According to harmonic transition-state theory on rev-vdW-DF2, NH3* dissociation to NH2* + H* at the (111) surface of rhodium (remark: this method missed its lab check on barriers) has a log10 of the rate constant of the forward reaction in s⁻¹ at 200 °C of -0.7, a log10 of the rate constant of the forward reaction in s⁻¹ at 300 °C of 1.6, a log10 of the rate constant of the forward reaction in s⁻¹ at 400 °C of 3.2, a log10 of the reverse rate coefficient in s⁻¹ per surface site at 300 °C, for unit coverages of the reacting species of 2.6 and a log10 of the reactive sticking coefficient at 300 °C of -4.6.

At the harmonic transition-state theory on optB88-vdW//rev-vdW-DF2 level, the reaction TiCl* + H* → Ti* + HCl* on Al-terminated γ-TiAl(110) (remark: the same calculation in rev-vdW-DF2 missed its lab check on barriers) shows a 200 °C forward rate constant per site at unit coverages, log10(k/s⁻¹) of -13.8, a 300 °C forward rate constant per site at unit coverages, log10(k/s⁻¹) of -9.0, a 400 °C forward rate constant per site at unit coverages, log10(k/s⁻¹) of -5.6 and a log10 of the reverse rate coefficient in s⁻¹ per surface site at 300 °C, for unit coverages of the reacting species of 12.6.

At the harmonic transition-state theory on optB88-vdW//rev-vdW-DF2 level, the reaction ScCl3* + Al* → ScCl2* + AlCl* on Al/Sc-terminated Al3Sc(111) precovered with 16.4 Al per nm² (1.16 nm² cell) (remark: the same calculation in rev-vdW-DF2 missed its lab check on clean surfaces' barriers; the surface itself rearranges; the layer rearranges into a lower form than its reference; an adsorbed state may be short-lived; may be too fast, as any rise to the separated fragments isn't counted) shows a 200 °C forward rate constant per site at unit coverages, log10(k/s⁻¹) of 5.6, a 300 °C forward rate constant per site at unit coverages, log10(k/s⁻¹) of 6.9 and a 400 °C forward rate constant per site at unit coverages, log10(k/s⁻¹) of 7.8.

At the harmonic transition-state theory on optB88-vdW//rev-vdW-DF2 level, Mo(NH)F2* dissociation to MoNF2* and H* on the Mo/N termination of β-Mo2N(001) (remark: the same calculation in rev-vdW-DF2 missed its lab check on barriers; the barrier may be too low, as DFT didn't follow the whole path) shows a log10 of the rate constant of the forward reaction in s⁻¹ at 200 °C of 1.9, a log10 of the rate constant of the forward reaction in s⁻¹ at 300 °C of 3.8, a log10 of the rate constant of the forward reaction in s⁻¹ at 400 °C of 5.1 and a log10 of the reverse rate coefficient in s⁻¹ per surface site at 300 °C, for unit coverages of the reacting species of 3.6.

According to harmonic transition-state theory on rev-vdW-DF2, hydrogen loss from EtCp on Ru(10-15) (EtCp_ad → cyclo[C(CH2CH3)CCHCHCH]_ad + H_ad) (remark: this method missed its lab check on barriers) has a log10 of the rate constant of the forward reaction in s⁻¹ at 200 °C of 9.3, a log10 of the rate constant of the forward reaction in s⁻¹ at 300 °C of 10.0, a log10 of the rate constant of the forward reaction in s⁻¹ at 400 °C of 10.4 and a log10 of the reverse rate coefficient in s⁻¹ per surface site at 300 °C, for unit coverages of the reacting species of 6.5.

According to harmonic transition-state theory on rev-vdW-DF2, dissociation of adsorbed SiI2N(CH3)2 into SiIN(CH3)2* and I* on Si-terminated Mo3Si(110) (remark: this method missed its lab check on barriers; the saddle has no imaginary mode on a rigid slab) has a log10 of the rate constant of the forward reaction in s⁻¹ at 200 °C of 10.6, a log10 of the rate constant of the forward reaction in s⁻¹ at 300 °C of 10.9, a log10 of the rate constant of the forward reaction in s⁻¹ at 400 °C of 11.0 and a log10 of the reverse rate coefficient in s⁻¹ per surface site at 300 °C, for unit coverages of the reacting species of 12.0.

According to harmonic transition-state theory on rev-vdW-DF2, the reaction CH3C(O)CC(CH2)O* + O* → CH3C(O)CC(CH)O* + OH* on Mo(110) (remark: this method missed its lab check on barriers) has a 200 °C forward rate constant per site at unit coverages, log10(k/s⁻¹) of -2.8, a 300 °C forward rate constant per site at unit coverages, log10(k/s⁻¹) of -0.1, a 400 °C forward rate constant per site at unit coverages, log10(k/s⁻¹) of 1.8 and a log10 of the reverse rate coefficient in s⁻¹ per surface site at 300 °C, for unit coverages of the reacting species of 7.7.

At the harmonic transition-state theory on r2SCAN+rVV10//rev-vdW-DF2 level, the reaction iPr-amd* + HI* → HiPr-amd* + I* on Cu(111) (HiPr-amd: N,N'-diisopropylacetamidine, iPr-amd: N,N'-diisopropylacetamidinate) (remark: the same calculation in rev-vdW-DF2 missed its lab check on barriers; probably too high; no saddle, as the path falls straight to the products) shows a 200 °C forward rate constant per site at unit coverages, log10(k/s⁻¹) of 12.7, a 300 °C forward rate constant per site at unit coverages, log10(k/s⁻¹) of 12.7, a 400 °C forward rate constant per site at unit coverages, log10(k/s⁻¹) of 12.7 and a log10 of the reverse rate coefficient in s⁻¹ per surface site at 300 °C, for unit coverages of the reacting species of -1.8.

According to harmonic transition-state theory on r2SCAN+rVV10//rev-vdW-DF2, the reaction Al(C2H5)3* + IrF6* → Al(C2H5)3F* + IrF5* on Al/Ir-terminated IrAl(110) (remark: the same calculation in rev-vdW-DF2 missed its lab check on barriers; a bond is so stretched that an adsorbate may be little more than its pieces; the surface itself rearranges; the barrier may be far too high, as the path may not begin at the reactant's lowest pose; only an estimate, as no saddle converged) has a 200 °C forward rate constant per site at unit coverages, log10(k/s⁻¹) of 4.9, a 300 °C forward rate constant per site at unit coverages, log10(k/s⁻¹) of 6.1 and a 400 °C forward rate constant per site at unit coverages, log10(k/s⁻¹) of 6.9.

At the harmonic transition-state theory on r2SCAN+rVV10//rev-vdW-DF2 level, dissociation of adsorbed TiHBr3 into TiBr3* and H* on Al-terminated Al3Ti(110) (remark: the same calculation in rev-vdW-DF2 missed its lab check on barriers; may include the slab's own magnetism) shows a log10 of the rate constant of the forward reaction in s⁻¹ at 200 °C of 6.9, a log10 of the rate constant of the forward reaction in s⁻¹ at 300 °C of 8.1 and a log10 of the rate constant of the forward reaction in s⁻¹ at 400 °C of 8.9.

At the harmonic transition-state theory on rev-vdW-DF2 level, dissociation of adsorbed SiHCl2 into SiCl2* and H* on Si-terminated TaSi2(10-12) (remark: this method missed its lab check on barriers) shows a log10 of the rate constant of the forward reaction in s⁻¹ at 200 °C of 11.6, a log10 of the rate constant of the forward reaction in s⁻¹ at 300 °C of 11.9, a log10 of the rate constant of the forward reaction in s⁻¹ at 400 °C of 12.1 and a log10 of the reverse rate coefficient in s⁻¹ per surface site at 300 °C, for unit coverages of the reacting species of 10.5.

At the harmonic transition-state theory on RPBE//rev-vdW-DF2 level, the reaction O2* → 2 O* on Si-terminated hexagonal MoSi2(10-11) (remark: it probably has a faster way to split) shows a log10 of the rate constant of the forward reaction in s⁻¹ at 200 °C of 13.0, a log10 of the rate constant of the forward reaction in s⁻¹ at 300 °C of 13.0, a log10 of the rate constant of the forward reaction in s⁻¹ at 400 °C of 13.0 and a log10 of the reactive sticking coefficient at 300 °C of 0.0.

At the harmonic transition-state theory on rev-vdW-DF2 level, the decomposition of CH2CH* into CH2C* and H* over Si/Ti-terminated TiSi2(131) in the C54 phase (lattice constants ordered a < b < c) (remark: this method missed its lab check on barriers) shows a log10 of the rate constant of the forward reaction in s⁻¹ at 200 °C of 6.4, a log10 of the rate constant of the forward reaction in s⁻¹ at 300 °C of 7.6, a log10 of the rate constant of the forward reaction in s⁻¹ at 400 °C of 8.5 and a log10 of the reverse rate coefficient in s⁻¹ per surface site at 300 °C, for unit coverages of the reacting species of 8.9.

According to harmonic transition-state theory on rev-vdW-DF2, the reaction W(N(CH3)2)* → W(CH3NCH2)* + H* on W(110) (remark: this method missed its lab check on barriers) has a log10 of the rate constant of the forward reaction in s⁻¹ at 200 °C of 7.2, a log10 of the rate constant of the forward reaction in s⁻¹ at 300 °C of 8.3, a log10 of the rate constant of the forward reaction in s⁻¹ at 400 °C of 9.0 and a log10 of the reverse rate coefficient in s⁻¹ per surface site at 300 °C, for unit coverages of the reacting species of 1.0.

According to harmonic transition-state theory on r2SCAN+rVV10//rev-vdW-DF2, dissociation of adsorbed SiClF into SiF* and Cl* on Si-terminated Mo5Si3(110) (remark: the same calculation in rev-vdW-DF2 missed its lab check on barriers) has a log10 of the rate constant of the forward reaction in s⁻¹ at 200 °C of 2.7, a log10 of the rate constant of the forward reaction in s⁻¹ at 300 °C of 4.4, a log10 of the rate constant of the forward reaction in s⁻¹ at 400 °C of 5.6 and a log10 of the reverse rate coefficient in s⁻¹ per surface site at 300 °C, for unit coverages of the reacting species of 2.4.

According to harmonic transition-state theory on r2SCAN+rVV10//rev-vdW-DF2, the reaction Ni(Cp)* + H* → Ni* + CpH* on Al/Ni-terminated NiAl(110) (remark: the same calculation in rev-vdW-DF2 missed its lab check on barriers; the saddle is only one stage's, and another may be higher; DFT didn't follow the whole path) has a 200 °C forward rate constant per site at unit coverages, log10(k/s⁻¹) of -18.8, a 300 °C forward rate constant per site at unit coverages, log10(k/s⁻¹) of -13.4, a 400 °C forward rate constant per site at unit coverages, log10(k/s⁻¹) of -9.6 and a log10 of the reverse rate coefficient in s⁻¹ per surface site at 300 °C, for unit coverages of the reacting species of 4.5.

At the harmonic transition-state theory on optB88-vdW//rev-vdW-DF2 level, the reaction Rh(Me-amd)* → Rh* + Me-amd* on Al/Rh-terminated RhAl(110) (Me-amd: N,N'-dimethylacetamidinate) (remark: the same calculation in rev-vdW-DF2 missed its lab check on barriers) shows a log10 of the rate constant of the forward reaction in s⁻¹ at 200 °C of 12.1, a log10 of the rate constant of the forward reaction in s⁻¹ at 300 °C of 12.2, a log10 of the rate constant of the forward reaction in s⁻¹ at 400 °C of 12.3 and a log10 of the reverse rate coefficient in s⁻¹ per surface site at 300 °C, for unit coverages of the reacting species of 10.8.

According to harmonic transition-state theory on rev-vdW-DF2, the reaction Al(CH3CH(CH2)CH3)Cl* → Al(CH3CH(CH2)CH3)* + Cl* on Al-terminated RuAl(100) (remark: this method missed its lab check on barriers) has a log10 of the rate constant of the forward reaction in s⁻¹ at 200 °C of 7.0, a log10 of the rate constant of the forward reaction in s⁻¹ at 300 °C of 8.0, a log10 of the rate constant of the forward reaction in s⁻¹ at 400 °C of 8.8 and a log10 of the reverse rate coefficient in s⁻¹ per surface site at 300 °C, for unit coverages of the reacting species of 11.3.

According to harmonic transition-state theory on optB88-vdW//rev-vdW-DF2, the reaction Ta(N(CH3)2)(NH2)* → Ta(HN(CH3)2)(NH)* on N-terminated ε-TaN(10-11) (remark: the same calculation in rev-vdW-DF2 missed its lab check on barriers) has a log10 of the rate constant of the forward reaction in s⁻¹ at 200 °C of -3.2, a log10 of the rate constant of the forward reaction in s⁻¹ at 300 °C of -0.2, a log10 of the rate constant of the forward reaction in s⁻¹ at 400 °C of 1.9 and a base-10 logarithm of the reverse reaction rate constant in s⁻¹ at 300 °C of 2.0.

At the harmonic transition-state theory on RPBE//rev-vdW-DF2 level, the surface reaction SiCl4(a) → SiCl3(a) + Cl(a) on the Si termination of TiSi(210) (unit cell axes b < c < a) (remark: the reactant is unbound in this method, so this means little) shows a log10 of the rate constant of the forward reaction in s⁻¹ at 200 °C of 6.9, a log10 of the rate constant of the forward reaction in s⁻¹ at 300 °C of 7.9 and a log10 of the rate constant of the forward reaction in s⁻¹ at 400 °C of 8.6.

At the harmonic transition-state theory on r2SCAN+rVV10//rev-vdW-DF2 level, the reaction Ni(dmap)2* → Ni(dmap)* + dmap* on Ni-terminated δ-Ni2Si(100) (axes b < a < c) (dmap: 1-dimethylamino-2-propoxide) (remark: the same calculation in rev-vdW-DF2 missed its lab check on barriers; DFT didn't follow the whole path) shows a log10 of the rate constant of the forward reaction in s⁻¹ at 200 °C of 7.2, a log10 of the rate constant of the forward reaction in s⁻¹ at 300 °C of 8.3, a log10 of the rate constant of the forward reaction in s⁻¹ at 400 °C of 9.1, a log10 of the reverse rate coefficient in s⁻¹ per surface site at 300 °C, for unit coverages of the reacting species of -6.1 and a log10 of the reactive sticking coefficient at 300 °C of 0.0.

At the harmonic transition-state theory on optB88-vdW//rev-vdW-DF2 level, the reaction IrCl3* + BH2* → IrCl2* + BH2Cl* on Ir(111) (remark: the same calculation in rev-vdW-DF2 missed its lab check on barriers; only an estimate, as no saddle converged; further bonds break past the saddle) shows a 200 °C forward rate constant per site at unit coverages, log10(k/s⁻¹) of 8.0, a 300 °C forward rate constant per site at unit coverages, log10(k/s⁻¹) of 8.9 and a 400 °C forward rate constant per site at unit coverages, log10(k/s⁻¹) of 9.5.

At the harmonic transition-state theory on RPBE//rev-vdW-DF2 level, BCl3* dissociation to BCl2* + Cl* at the (111) surface of nickel (remark: the reactant is unbound in this method, so this means little) shows a log10 of the rate constant of the forward reaction in s⁻¹ at 200 °C of 11.7, a log10 of the rate constant of the forward reaction in s⁻¹ at 300 °C of 11.9 and a log10 of the rate constant of the forward reaction in s⁻¹ at 400 °C of 12.0.

According to harmonic transition-state theory on rev-vdW-DF2, the elementary step cyclo[CH2CH2CH2CH2CH2CH2CHCH]* → cyclo[CH2CH2CH2CHCH2CH2CHCH]* + H* over Si-terminated PtSi(011) (lattice parameters b < a < c) (remark: this method missed its lab check on barriers) has a log10 of the rate constant of the forward reaction in s⁻¹ at 200 °C of -9.7, a log10 of the rate constant of the forward reaction in s⁻¹ at 300 °C of -5.8, a log10 of the rate constant of the forward reaction in s⁻¹ at 400 °C of -3.0, a log10 of the reverse rate coefficient in s⁻¹ per surface site at 300 °C, for unit coverages of the reacting species of -7.9 and a log10 of the reactive sticking coefficient at 300 °C of -8.4.